Calculations on a nanosheet of platinum(IV) sulfide with LAK yield an ionization potential of 6.77 eV.